DFT results

| compound | case | functional | remark | d_min(Ge–Ge) [angstrom] | Ge-Ge bond length (max) [angstrom] | Ge–Si(ads) bond length [angstrom] |
|---|---|---|---|---|---|---|
| adsorbate-free Ge(100) with buckled Ge-Ge dimers in a p(2×2) arrangement | surface Ge atom (bonded to 3 Ge, and to Si of the adsorbate; 0.5 Å below the adsorbate-free surface's top heavy atom) beside reacted SiCl4 (split into Cl3Si (on Ge) and Cl (on Ge)), adsorption density 0.78 nm⁻² | r2SCAN+rVV10 | other products may be lower | 2.45 | 2.51 | 2.35 |